Calculated properties

Rb2KTl3F6 (space group C2/m, monoclinic) by r2SCAN meta-GGA → m_e* 0.68 m₀
AgMnF5 (space group C2/c, monoclinic) by r2SCAN+U → average partial charge on silver by Bader partitioning 1.12 e, average partial charge on manganese by Bader partitioning 2.18 e, average partial charge on fluorine by Bader partitioning -0.66 e
Ca2Ga2Sn (space group Cmmm, orthorhombic) by r2SCAN meta-GGA → electronic DOS at the Fermi energy 0.40 per eV per atom
Fe3Pt7 (space group C2/m, monoclinic) by r2SCAN meta-GGA → Fe 3d PDOS per atom integrated over occupied states 6.4, occupied Fe 3d band centre relative to E_F -3.78 eV, Pt 5d PDOS per atom integrated over occupied states 9.0, occupied Pt 5d band centre relative to E_F -3.55 eV